Simulation summary

elementary step CH₂CHCHCHO* + * → CH₂CHCHCO* + H* on Rh(111)
functional: RPBE//rev-vdW-DF2
transition-state energy relative to the adsorbed reactant: 0.37 eV

bare Cu(111), reaction Ta(NMe2)5 → C10H29N5Ta* + H* (by C-H scission; Ta(NMe2)5 = pentakis(dimethylamido)tantalum) at a full inhibitor layer of acetic acid (bound by AcOH → C2H3O2* + ½ H2; 6.7 per nm²), 1.48 nm² cell
functional: optB88-vdW//r2SCAN+rVV10
remark: not checked against measurements; a higher saddle may lie on the way; the inhibitors move aside, over an unknown barrier
transition-state energy referenced to the reactants at infinite separation: 2.12 eV
transition-state energy relative to the adsorbed state: 2.90 eV
ΔE‡ shift of the TS level by the inhibitor (inhibited − uninhibited, best site on each): 2.71 eV

Si dangling bond backed by two C and one N near the nitrided SiO₂/4H-SiC(11-20) interface, 0.6 Å into the 4H-SiC from interface 1, total charge 0, reaction: Si• + HCl → Si-Cl + H
functional: HISS
remark: one path at one site in one model; the start is hardly a minimum; the reactants have a lower arrangement; the products have a lower arrangement; not checked against measurements
reaction energy: -0.39 eV

LaAl₂ (Fd-3m), Oᵢ
functional: RPBE + defect scattering theory
remark: not checked against measurements
residual resistivity increase per at.% of defects, dilute limit: 23.2 μΩ cm per at.%

amorphous Al₂O₃ network, one N2 molecule, at the bottleneck of one cell, in a ring of 5 Al and 5 O atoms, centered 0.79 Å from the nearest atom of the unperturbed glass, shortest contact N–Al 2.18 Å
functional: r2SCAN+rVV10
remark: not checked against measurements; a learned potential made the glass; bonds of the glass change; for the intact gas, which may also react with the glass; a lower path may be missing
permeation barrier (highest point on the lowest-barrier path through the glass, relative to the free gas): 5.24 eV
energy barrier for diffusion along the easiest path through the glass (highest point minus lowest-energy site): 4.34 eV
zero-point vibrational energy correction to the permeation barrier height: 0.07 eV

a free-standing (011) film of 8 cation layers cut from monoclinic (P21/c) ZrO2, bare
functional: r2SCAN+rVV10
remark: not checked against measurements
d_1,2 (cation layers numbered from the surface, mean of both surfaces): 1.286 Å
d_2,3 (cation layers numbered from the surface, mean of both surfaces): 2.273 Å
d_3,4 (cation layers numbered from the surface, mean of both surfaces): 1.496 Å
d_4,5 (cation layers numbered from the surface, mean of both surfaces): 2.184 Å

the reaction SiH3I* → SiH3* + I* on Si-terminated ZrSi2(021) (axes c < a < b)
functional: RPBE//rev-vdW-DF2
remark: not checked against measurements
Δ_rE for separately adsorbed species: -1.51 eV

the reaction Ni(dmap)2* → Ni(CH3N(CH3)CHCH(CH3)O)(dmap)* + H* on Ni/Si-terminated NiSi(111) precovered with 2.6 Si per nm², 1.54 nm² cell, dmap: 1-dimethylamino-2-propoxide
functional: harmonic transition-state theory on r2SCAN+rVV10//rev-vdW-DF2
remark: the same calculation in rev-vdW-DF2 missed its lab check on clean surfaces' barriers; may be too fast, as any rise to the separated fragments isn't counted
log₁₀ of the forward rate constant k_f (s⁻¹) at 200 °C: -9.5
log₁₀ of the forward rate constant k_f (s⁻¹) at 300 °C: -5.6
log₁₀ of the forward rate constant k_f (s⁻¹) at 400 °C: -2.9
log10 of the reactive sticking probability at 300 °C: -6.5